Computed values

hexagonal Mg3Pd intermetallic (P63cm, #185) | DFT-PBEsol | density of states within about 0.4 eV of the Fermi energy: 0.428 states/eV per atom
tetragonal TiAg2Al9 intermetallic (P4/mmm, #123) | SOGGA11 | density of states within about 0.4 eV of the Fermi energy: 0.425 states/eV per atom
monoclinic MgY3Cu8 intermetallic (Cm, #8), Pd substituting for Cu (PdCu) (site 3 of 4), 1 of 24 replaced | DFT-r2SCAN | density of states within about 0.4 eV of the Fermi energy: 0.555 states/eV per atom
monoclinic Au7AgIn2Sn2 intermetallic (C2/m, #12), Sb substituting for Sn (SbSn), 1 of 4 replaced | AM05 (remark: doubtful) | density of states within about 0.4 eV of the Fermi energy: 0.347 states/eV per atom
L12 Fe3Ga (Pm-3m, #221), Zr substituting for Ga (ZrGa), 1 of 8 replaced | AM05 | density of states within about 0.4 eV of the Fermi energy: 0.770 states/eV per atom | spin polarization P close to the Fermi level: -37.65 % | net spin magnetic moment per cell: 54.01 μ_B | maximum local spin moment: 2.301 μ_B
L12 Ag3In, Si substituting for In (SiIn), 1 of 8 replaced | r2SCAN+D3(BJ)-ATM (remark: doubtful) | density of states within about 0.4 eV of the Fermi energy: 0.308 states/eV per atom
Ta3NbMoS10 (Cm) | optB86b-vdW (remark: doubtful: the average over energy may be far from the value at the Fermi level itself, and can even change the other way) | density of states within about 0.4 eV of the Fermi energy: 0.538 states/eV per atom
orthorhombic ordered HfZr0.5Ti0.5N (Amm2, #38), neutral Hf vacancy (VHf), periodic cell with 24 atoms | DFT-PBEsol | density of states within about 0.4 eV of the Fermi energy: 0.593 states/eV per atom